Q: What does GGA-PBEsol give for the band of the bend of OH bonded to two Hf (the higher in wavenumber of 2 such; 3 modes per cell) at the reacting site before the step O-H* + TiCl4 → O-TiCl3* + HCl on hydroxyl-terminated monoclinic HfO$_{2}$($\bar{1}$11) with 2.3 terminal and 2.3 bridged OH per nm² (A$_{cell}$ = 1.3 nm²) (remark: not checked against measurements; rough, from few k-points)?
A: The total in-plane IR intensity per cell (both components added) is 310 km/mol.

Task: estimate the r2SCAN+rVV10 result for the band of the antisymmetric N-H stretch of hydrogen-bonded NH2 bonded to Si (one mode per cell) at the reacting site after the step N-H* + Si(nPr)(OMe)3 → N-Si(nPr)(OMe)2* + MeOH on (0001) face of beta-Si$_{3}$N$_{4}$ carrying 6.0 NH$_{2}$ sites and 6.0 NH sites per nm² (A$_{cell}$ = 1.5 nm²) (remark: not checked against measurements; the product may have lower forms).
Answer: absolute IR intensity A per cell (E-field perpendicular to the surface) 12 km/mol